Calculated properties

- orthorhombic ordered InCl0.5Br0.5 [Amm2], sheet, thickness of 2 layers: HSE06@PBE (remark: doubtful) electron affinity 2.8 eV
- disilicon dinitride oxide (Si2N2O), (010) film, ~8 Å thick, outermost N replaced by Sb: DFT-PBE electron affinity 2.7 eV
- (100)-oriented orthorhombic In3AsSb2 surface [Imm2], 4.6 Å thick: DFT-PBE electron affinity 3.7 eV
- (0001)-oriented β-silicon nitride surface, 4.4 Å thick: DFT (r2SCAN) electron affinity 4.5 eV; vs experimental value: Si3N4 (amorphous): electron affinity 2.1 eV